1. stannite Ag2CdGeSe4 (space group I-42m): mBJ calculated lowest direct bandgap 0.887 eV